DFT results

Compound & Space group & Functional & Spin polarization of the current [%] \\
\hline
TlNp₂Br₈ & P1̄, triclinic & r2SCAN+U & 100 \\
TlCoPaS₃ & Cmcm, orthorhombic & DFT-r2SCAN & -100 \\
PbNb₂F₁₁ & Ibam, orthorhombic & DFT-r2SCAN & 100 \\
K₂Ni₂USe₄ & P1̄, triclinic & DFT-r2SCAN & 100 \\
K₄Ce₃InSe₈ & R3̄m, rhombohedral & r2SCAN+rVV10 & -2 \\
Rb5Pu2F12 & C2/m & r2SCAN+U & 100 \\
Ba₂USe₂S₂ & I4/mmm, tetragonal & r2SCAN+rVV10 & 100 \\
RbFeZrS₃ & Cmcm, orthorhombic & DFT-r2SCAN & -100 \\